compound; space group; system; method; remark; defect formation energy [eV]
magnesium zinc oxide (MgZn₆O₇); R3m; neutral missing Zn atom (site 3 of 6), 42-atom cell, chemical potentials of the pure elements; PBEsol+D3; doubtful: it includes the strain energy of another functional's geometry; 6.38
Cl6 Li2 Te1; P3̄1m; neutral missing Li atom, 27-atom cell, chemical potentials of the pure elements; HSE06+D3(BJ); doubtful: it includes the strain energy of another functional's geometry; 4.69
As6 In8 P1 Sb1; Fmm2; neutral Li at an interstitial site, 32-atom cell, chemical potentials of the pure elements; r²SCAN+D3(BJ)-ATM; doubtful; -0.26
intermetallic Nb₁₃Au₃; Pmmm; neutral missing Nb atom (site 4 of 6), Nb-rich limit, 32-atom supercell; r2SCAN meta-GGA; -; 2.94